Within r2SCAN, the B-decorated bcc W Σ11(113)[1-10] symmetric tilt GB (interstitial, 3.0 solute atoms per nm²) is found to have a shortest B-W contact of 2.24 Å, a B solute Bader net charge of -1.28 e and a Δδ_n (normal expansion, relative to clean GB) of 0.04 Å.